Calculated properties

According to HSE06, Pt8SeS7 (space group P1) has an average distance from Se to its 4 nearest neighbors of 2.414 Å.
According to HSE06, MgCd4S3TeSe (space group Pm) has an average distance from Se to its 4 nearest neighbors of 2.607 Å and an average distance from Te to its 4 nearest neighbors of 2.757 Å.